Task: estimate the LAK on r2SCAN geometries result for a Ga atom (bonded to 3 O and 1 H; to 4 O without the defect; 1.76 Å from the defect) at an O vacancy holding one H (charge +1; as H on metal; the missing O was bonded to 1 In and 2 Ga; nearest metals Ga at 1.9 Å, Ga at 1.9 Å, In at 2.4 Å, In at 3.4 Å and Ga at 3.5 Å) in amorphous In-Ga oxide (In:Ga = 1:1) (remark: such values missed their lab check; a learned potential made the glass).
Answer: ⁷¹Ga quadrupole coupling C_Q (eQV_zz/h) 29.7 MHz